Calculated properties

crystal  space group  case  theory  remark  result
Hf$_{2}$SSe$_{3}$  No. 156  -  DFT-LDA  doubtful: it includes the strain energy of another functional's geometry  formation energy -1.42 eV per atom
Zn$_{2}$As$_{2}$O$_{7}$  No. 12  -  GGA-PBE  -  density 4.740 g/cm³; mean distance to the nearest neighbour 1.775 Å; lattice constant a 6.776 Å; lattice constant b 8.612 Å; lattice constant c 4.875 Å; β of the conventional cell 104.8 °
TaPtS$_{4}$  No. 10  2 GPa  DFT-LDA  -  volume 17.7 Å³ per atom
Hf$_{2}$GeSiO$_{8}$  No. 82  -  MACE-MPA-0 (machine-learned potential)  -  bulk modulus 223 GPa
Mg$_{2}$GeSiN$_{4}$  No. 7  +1% [100] uniaxial strain  DFT-LDA  -  lattice constant a 5.098 Å; lattice constant b 6.478 Å; lattice constant c 5.339 Å; density 3.867 g/cm³; mean distance to the nearest neighbour 1.849 Å; shortest distance from Si to its first shell of neighbours 1.743 Å
Fe$_{3}$Sn  No. 225  -  PET-OMat-S (machine-learned potential)  -  shear modulus (Hill average) 34.10 GPa; Young's modulus (Hill average) 91.73 GPa; elastic constant C11 107.8 GPa; elastic constant C12 93.91 GPa; elastic constant C44 83.42 GPa; Poisson's ratio (Hill average) 0.345
Sc$_{3}$In$_{2}$N$_{5}$  No. 139  -  vdW-DF2  -  volume 13.0 Å³ per atom
Ba2ZrTiO6  P4mm  -  GGA-PBE  doubtful  hole mass (harmonic mean over directions) 1.243 m_e
BiBr$_{3}$  No. 162  -  PBE+D3(BJ)  -  hole mass (harmonic mean over directions) 1.260 m_e
Hf$_{2}$TaC$_{3}$  No. 164  -  PET-OMAD-S (machine-learned potential)  -  shear modulus (Hill average) 173.5 GPa; Young's modulus (Hill average) 424.3 GPa; elastic constant C11 476.1 GPa; elastic constant C12 128.6 GPa; elastic constant C13 162.0 GPa; elastic constant C33 439.2 GPa
NaBiO3  R3c  -  HSE  -  computed smallest direct gap 1.383 eV
NiSn  No. 62  -0.75% [001] uniaxial strain  GGA-PBEsol  -  longest distance from Sn to its first shell of neighbours 2.679 Å; mean transverse strain 0.247 %
Si2GeN4  P21/m  +2.4% biaxial strain in the (100) plane  HSE06@PBE  -  computed smallest direct gap 4.948 eV
Bi$_{2}$Se$_{3}$  -  two-dimensional crystal  revPBE+D3(BJ)  -  ionization potential 5.50 eV
GeSi$_{2}$  No. 8  -  HSEsol  -  computed band gap 1.04 eV
orthorhombic ordered Sn0.5Ge0.5ScSbS4  C222, no. 21  +4.5% biaxial strain in the (001) plane  PET-OMat-S (machine-learned potential)  -  volume 24.4 Å³ per atom